1. RhAg3Cu4 (P2/m, monoclinic): DFT (PBEsol) lowest optical phonon at the zone centre (negative if imaginary) 49.35 cm⁻¹
2. Ca3FeNb2O9 (P-3m1, trigonal): PET-OMat-S (machine-learned potential) lowest optical phonon at the zone centre (negative if imaginary) -170.9 cm⁻¹